Computed values

## NiO (space group R-3m, no. 166), +1.5% uniaxial strain along [1-100], other dimensions held
TM results
largest local magnetic moment (spin contribution): 1.468 μ_B
lab value: unstrained NiO (rhombohedral, R-3m): ordered moment = 2 μB (for Ni, neutron diffraction)